First-principles data

Crystal & Symmetry & System & Functional & Remark & Result \\
\hline
a-In–Ga–Zn–O with cation ratio In:Ga:Zn = 1:3:2 & - & In atom (bonded to 5 O and 1 H; to 5 O without the defect; 2.10 Å from the defect) at interstitial H (charge -1; as H on metal; nearest metals Ga at 1.8 Å, In at 2.1 Å, Ga at 2.5 Å, Zn at 2.6 Å and Ga at 2.6 Å) & r²SCAN & not checked against measurements; a learned potential made the glass; usually not the lowest form at this charge; without the cell's charged background, about 0.2 eV higher per unit of positive charge; with the core hole its sign may differ & initial-state chemical shift of the In 1s binding energy from its mean in the defect-free film -0.42 eV; initial-state In 1s core-level binding energy shift relative to the same atom in the defect-free structure -0.33 eV \\
acetic acid adsorbed on fluorinated bixbyite In2O3(111), with 10.1 F per nm² & - & intact molecule, surface coverage 0.56 nm^-2 & RPBE-D3//r2SCAN+rVV10 & not checked against measurements; one of several forms of this termination & ΔE$_{ads}$ (negative means binding) -1.10 eV \\
clean Mo(110) & - & band of the in-plane vibration of H bonded to three Mo (the highest in wavenumber of 3 such; one mode per cell) at the reacting site after the step SiH3* → SiH2* + H* (earlier: SiH4 dissociates at its bond to H), slab model with a cell area of 1.1 nm² & PBEsol & not checked against measurements; the product may have lower forms & out-of-plane IR intensity per cell 0.1 km/mol \\
C & Fd-3m & B on C's site next to Si on C's site, charge +1, C3v symmetry & HSE06 at r2SCAN's lattice & - & average distance between the defect B atom and 3 neighboring C atoms 1.526 Å \\
gas-phase Hhfac-elimination reaction Ir(hfac)(CO)2 + HI → IrI(CO)2 + Hhfac & - & Hhfac: hexafluoroacetylacetone (enol), hfac: hexafluoroacetylacetonate & ωB97X-D3(BJ) & - & TS entropy at 298 K and 1 bar relative to separated reactants (singlet pathway, step 1 of 2) -155.4 J/(mol K); ΔZPE‡ relative to separated reactants (singlet path, step 1 of 2) 2.6 kJ/mol \\
a-GaZnO (Ga:Zn = 1:5) & - & O atom (bonded to 1 Ga and 3 Zn; 3.36 Å from the defect) at an O vacancy holding one H (charge +1; as H on metal; the missing O was bonded to 1 Ga and 2 Zn; nearest metals Zn at 1.7 Å, Zn at 1.9 Å, Ga at 2.4 Å, Zn at 2.8 Å and Zn at 2.8 Å) & r²SCAN & such values missed their lab check; a learned potential made the glass & C_Q(¹⁷O) 1.86 MHz; electric-field-gradient (EFG) asymmetry η 0.65 \\
Ge:V (Fd-3m, [V] = 6.8×10²⁰ cm⁻³, 1.56% of Ge sites) & - & periodic charge-neutral doping, pristine r2SCAN lattice constants, SOC not included, using the L-valley conduction band edge & TASK on r2SCAN geometries & not checked against measurements & Fermi level position below the valence band maximum of the undoped host at the same hole concentration with a jellium background 0.360 eV \\
S/Ir(100) with 10.2 S atoms nm⁻² adsorbed on the originally clean surface & - & in-plane supercell area: 1.18 nm2 & r2SCAN+rVV10 & - & number of broken back bonds per cell 0 \\
AlOs & Pm$\bar{3}$m & Br in an interstitial position, lowest-energy site, Br coordinated by 2 Al and 4 Os, relative to gas-phase Br$_{2}$ & RPBE on rescaled r2SCAN geometries & not checked against measurements; the small cell strains the interstitial, raising its energy & heat of solution without zero-point correction 8.20 eV; solution energy E$_{sol}$ with r²SCAN ZPE 8.24 eV \\
transfer of one I atom from adsorbed cyclo[CH(SiI$_{2}$)CHCHCHCH] to the surface, giving cyclo[CH(SiI)CHCHCHCH]*, on the silicon-terminated (110) facet of Mo$_{5}$Si$_{3}$ & - & - & harmonic transition-state theory on r2SCAN+rVV10//rev-vdW-DF2 & the same calculation in rev-vdW-DF2 missed its lab check on barriers; only an estimate, as no saddle converged & log10 k$_{f}$(200 °C) in s⁻¹ 10.7; log10 k$_{f}$(300 °C) in s⁻¹ 11.0; log10 k$_{f}$(400 °C) in s⁻¹ 11.2 \\
substitutional Mo at the W site in a freestanding 2H-WS$_{2}$ monolayer under a compressive biaxial strain of 2% & - & - & HSE06 & not checked against measurements & formation energy of the neutral defect, referenced to bcc Mo and bcc W -0.21 eV \\
Cu2Al3 & P-3m1 & free-standing 0.82 nm thick (11-20) film, 4 atomic layers & RPBE on rescaled r2SCAN geometries & this method missed its lab check on elements' work functions & electron work function 4.38 eV \\